DFT results

Task: estimate the r2SCAN result for Mg on Hf's site next to a vacancy of O in monoclinic HfO2 in P21/c (on the O site with 3 Hf neighbours at a mean 2.08 Å, net spin 0 μB at charge +2 and 1 μB at charge +1) (remark: one charge is never the lowest (negative U); such values missed their lab check).
Answer: relaxation energy in charge state +1, from the equilibrium geometry of charge state +2 3.79 eV